DFT results

dithallium oxide, 2D form, two monolayers stacked with a 180° twist, thallium above deeper-lying thallium; PBEsol+D3(BJ); binding energy of the two layers: 0.691 J/m²
InGaS2, 2D form, 2L, θ = 180°, S atop Ga; PET-OMAD-S+D3(BJ) (machine-learned potential); binding energy of the two layers: 0.434 J/m²
WSSe, sheet, two layers, parallel, S over a hollow; PET-OMat-S+D3(BJ) (machine-learned potential); binding energy of the two layers: 0.532 J/m²
In2SeS, 2D form, bilayer, one layer rotated by 180°, Se at the hollow site; PET-MAD-S 1.6+D3(BJ) (machine-learned potential); binding energy of the two layers: 0.286 J/m²